Calculated properties

Calculations on La₄Ru (C2/m, #12) with DFT (r2SCAN) yield a surface energy of the lowest termination of the easiest face of 0.56 J/m² and a work function of the lowest termination of the easiest face of 2.66 eV.

Calculations on CNb₃P (Cmcm, #63) with DFT (r2SCAN) yield a surface energy of the lowest termination of the easiest face of 1.51 J/m².

Calculations on InSn₃Y₂ (Amm2, #38) with r2SCAN+rVV10 yield a surface energy of the lowest termination of the easiest face of 0.98 J/m² and a work function of the lowest termination of the easiest face of 4.13 eV.

With DFT (r2SCAN), we obtain for ScTiO (P4/nmm) a surface energy of the lowest termination of the easiest face of 1.15 J/m².

With DFT (r2SCAN), we obtain for CHf₃Si (Cmcm, #63) a surface energy of the lowest termination of the easiest face of 1.93 J/m² and a work function of the lowest termination of the easiest face of 4.07 eV.

With DFT (r2SCAN), we obtain for PtSc₂Si (Amm2, #38) a surface energy of the lowest termination of the easiest face of 1.47 J/m².